According to r²SCAN+rVV10, one H2O molecule in non-crystalline SiO2 of normal mass density from a bond-switching simulation (TS geometry at one supercell's bottleneck, ringed by 8 Si and 8 O atoms and centred 2.4 Å from the nearest atom of the empty host, with a closest H–O contact of 1.85 Å) (remark: the glass is a bond-switching model) has a molecular Bader charge of -0.02 e, a maximum bond length in the molecule of 0.969 Å, a maximum atomic displacement of the glass of 0.28 Å and a ΔE_strain of the amorphous host of 0.22 eV. According to r²SCAN+rVV10, monoclinic (P21/c) ZrO2 with Sc on 6.25% of the cation sites, compensating vacancies on 1.56% of the O sites and uncompensated vacancies on 1.56% of the O sites (stress-free, one quasi-random Zr30Sc2O62 cell) (remark: not checked against measurements) has a ⟨ε^S⟩, static relative permittivity of 19.4, an ε_∞ (mean) of 5.01, a lowest principal low-frequency permittivity at constant strain, electronic plus ionic of 16.3, a second-largest principal static permittivity at constant strain of 20.3 and a maximum principal value of the clamped static dielectric tensor (constant strain) of 21.7.